When orthorhombic PdZn4 (Immm, #71) (lattice parameters set to PdCu4 values) is calculated with BEEF-vdW, the N(E) within ~0.2 eV of EF is 0.288 states/eV per atom.
We ran HSE on hexagonal Re3Fe (P63/mmc, #194) and found that its N(E) within ~0.2 eV of EF is 0.515 states/eV per atom and its spin polarization P close to the Fermi level is -31.99 %.
We ran rev-vdW-DF2 on hexagonal TiMoInC (P63mc, #186) and found that its N(E) within ~0.2 eV of EF is 0.416 states/eV per atom.
We ran r²SCAN on monoclinic Sc4PAsSb2 (P2/m, #10) and found that its N(E) within ~0.2 eV of EF is 0.162 states/eV per atom.
We ran GGA-PBEsol on monoclinic NaInAs (C2/m, #12) (under biaxial strain of -0.5% in the (001) plane) and found that its N(E) within ~0.2 eV of EF is 0.096 states/eV per atom, its strain energy is 0.231 meV atom⁻¹ and its mean in-plane normal stress in the tension-positive convention is -0.257 GPa.
We ran GGA-PBEsol on quaternary Heusler CrFeCoGe (F-43m, #216) and found that its N(E) within ~0.2 eV of EF is 0.731 states/eV per atom, its average Fermi velocity is 1.406 10⁵ m/s, its spin polarization P close to the Fermi level is 98.45 %, its GH is 65.87 GPa, its VRH-averaged elastic modulus E is 181.1 GPa and its C11 is 267.7 GPa.
We ran HSE on hexagonal Y3RhAgPdGa3 (P-6, #174) (under uniaxial strain of +0.75% in the [11-20] direction) and found that its N(E) within ~0.2 eV of EF is 0.631 states/eV per atom, its strain energy is 0.104 meV atom⁻¹ and its longitudinal stress in uniaxial tension (+) or compression (−) is 0.489 GPa.
When orthorhombic WInO4 (Cmmm, #65) is calculated with GGA-PBEsol, the N(E) within ~0.2 eV of EF is 0.216 states/eV per atom.